{"compound": "2H-MoS2", "space_group": "P6_3/mmc", "system": "neutral molybdenum vacancy (V_Mo), Mo-rich chemical potentials, 24 atoms per supercell, biaxial ε∥ = +1% in (0001)", "method": "DFT (LDA)", "remark": "doubtful: it includes the strain energy of another functional's geometry", "defect formation energy [eV]": 7.07}